Calculations on an In atom (with a share of the trapped electrons; neighbours O at 2.10, 2.19, 2.19 and 2.20 Å; nearest metal In at 2.80 Å; 3.04 Å from the defect) at interstitial H (charge -1; as a hydroxyl; nearest metals Zn at 2.5 Å, In at 2.7 Å, Ga at 2.9 Å, In at 3.0 Å and In at 3.0 Å) in a-InGaZnO4 (cooling rate 270 K/ps) with HSE06 on r2SCAN geometries (remark: such values missed their lab check, which had only other elements; a learned potential made the glass; it may ionize in a larger cell; metals trap two of the electrons, and in HSE06 such forms are almost never as stable as charge +1) yield a quadrupole coupling C_Q of ¹¹⁵In of 274 MHz and a field-gradient asymmetry η of 0.73.